crystal & space group & case & theory & remark & highest Γ-point phonon frequency [cm-1] \\
\hline
WMoSe4 & P-6m2 & -1.5% uniaxial strain along [0001] & GFN1-xTB (tight binding) & without LO-TO splitting & 305 \\